Simulation summary

Q: What does r2SCAN+U give for cuprite (red copper oxide) (spin-unpolarized)?
A: The density ρ is 6.21 g/cm^3.
Experimentally, Cu2O (Pn-3m) has a density of 6 g/cm³ (293 to 298 K).

Task: estimate the hybrid DFT (HSE06) result for monoclinic Cs3ScSe3 in P21/c.
Answer: computed smallest valence-to-conduction band separation at the same k-point 3.36 eV and computed energy gap including spin-orbit interaction 3.20 eV

Q: What does r2SCAN+rVV10 give for orthorhombic Sr4As3 in Pbam?
A: The magnetization M is 0.0 μB/atom.

Task: estimate the DFT (r2SCAN) result for a cubic Pt7Ag(311) slab in Fm-3m.
Answer: surface formation energy 1.9 J/m2

Task: estimate the DFT (r2SCAN) result for a trigonal Cr5Si(0001) slab in P-3m1.
Answer: surface formation energy 2.4 J/m2

Q: What does DFT (r2SCAN) give for the carbon self-interstitial (C_i) in orthorhombic Ti3GaC in Cmcm?
A: The interstitial carbon binding energy is -0.45 eV, the volume occupied by a single inserted C atom is 6.6 Å³ and the net spin moment change of the simulation cell after inserting one carbon atom is 0.00 Bohr magnetons.

Q: What does DFT (r2SCAN) give for tetragonal Fe2Al3 in I4/mmm?
A: The bulk modulus is 124 GPa.

Task: estimate the DFT (r2SCAN) result for monoclinic LaGd7Nb8O32 in C2 (remark: the magnetic order is undecided).
Answer: maximum atomic magnetic moment μ_max 6.88 Bohr magnetons, magnetisation μ0M 0.13 T and energy gain of the FM state over the most stable alternative spin configuration -1 meV per magnetic atom